- delafossite CuAlO2 (R-3m): GW (G₀W₀@r²SCAN) calculated least direct gap 3.92 eV, quasiparticle weight at valence top 0.69, quasiparticle weight at conduction bottom 0.74, calculated band gap with spin-orbit coupling 3.41 eV, calculated least direct gap with spin-orbit coupling 3.91 eV